compound	space group	case	theory	remark	result
TiSi2	Cmcm	bound N–vacancy pair, with the vacancy on the Si site,, minimum-energy V_Si site, N neighbors: 3 Si + 2 Ti, incl. E_f(V_Si), μ_N from NH3 consumed and H2 formed, μ_Si from elemental Si	PBEsol on rescaled r2SCAN geometries	not checked against measurements	E_sol (no ZPE) 2.70 eV; energy of solution corrected for zero-point vibrations using r2SCAN frequencies 2.30 eV
Ti5Si3	P63/mcm	bound N–vacancy pair, with the vacancy on the Si site,, N coordination: 4 Ti, incl. E_f(V_Si) vs. elemental Si, N source: NH3, H2 released	PBEsol on rescaled r2SCAN geometries	not checked against measurements; a site further from the vacancy may bind it more	E_sol (no ZPE) 2.30 eV; energy of solution corrected for zero-point vibrations using r2SCAN frequencies 1.84 eV
amorphous-phase In2O3	-	one H2O molecule, energetically preferred site in one glass model, centered 2.22 Å from the nearest atom of the unperturbed network, closest approach H–O at 1.37 Å	r2SCAN on r2SCAN+rVV10 geometries	not checked against measurements; a learned potential made the glass; for the intact gas, which may also react with the glass	dissolution energy (referenced to the free gas, negative if favorable) -0.87 eV
an extra Ag atom in hydrogenated amorphous silicon carbonitride (SiCN:H) with 39% H	-	charge +1, Fermi level at mid-gap, mean over cells' lowest sites	r2SCAN+rVV10 on r2SCAN geometries	not checked against measurements; the glass is a bond-switching model; the glass settled further in some cells	insertion energy relative to bulk Ag 2.12 eV; insertion energy relative to an isolated Ag atom -1.05 eV
Ni3Si	Pm-3m	Bi on Ni's site	PBEsol on r2SCAN geometries	not checked against measurements	heat of solution of bismuth (references: bulk Bi and bulk Ni) 4.03 eV
amorphous Zr2Al2O7	-	one Ar atom, at one cell's lowest site, centred 1.25 Å from the nearest atom of the undisturbed glass, closest contact Ar to Al 2.37 Å	PBE0-D3(BJ) on r2SCAN+rVV10 geometries	not checked against measurements; a learned potential made the glass; bonds of the glass change	dissolution energy (referenced to the free gas, negative if favorable) 2.67 eV
Ta2AlC	P63/mmc	point defect Hf_Al	RPBE on r2SCAN geometries	not checked against measurements	heat of solution of hafnium (references: bulk Hf and bulk Al) 0.75 eV
an extra Rh atom in amorphous La2O3	-	charge -1, Fermi level at mid-gap, mean over cells' lowest sites	HSE06 on r2SCAN geometries	not checked against measurements; a learned potential made the glass; the glass settled further in some cells	insertion energy relative to an isolated Rh atom -2.47 eV
TiB2	P6/mmm	point defect Zr_Ti	optB86b-vdW on r2SCAN geometries	not checked against measurements; may not be converged with the cell's size	heat of solution of zirconium (references: bulk Zr and bulk Ti) 0.68 eV
Mo3Si	Pm-3n	point defect Ca_Si, element-rich limits at μ_i = μ_i(pure element) or where a vacancy formation energy reaches zero, other compounds neglected	DFT-r2SCAN	not checked against measurements	Ca impurity formation energy in the Mo-rich limit, referenced to bulk Ca 4.00 eV; Ca impurity formation energy in the Si-rich limit, referenced to bulk Ca 5.32 eV
W	Pm-3n	point defect He_i, most stable position, referenced to gas-phase He	PBEsol on rescaled r2SCAN geometries	not checked against measurements	E_sol (no ZPE) 5.41 eV; energy of solution corrected for zero-point vibrations using r2SCAN frequencies 5.50 eV
RhAl	Pm-3m	point defect W_Rh, element-rich limits at μ_i = μ_i(pure element) or where a vacancy formation energy reaches zero, other compounds neglected	RPBE on r2SCAN geometries	not checked against measurements	W impurity formation energy in the Rh-rich limit, referenced to bulk W 2.70 eV; W impurity formation energy in the Al-rich limit, referenced to bulk W 1.11 eV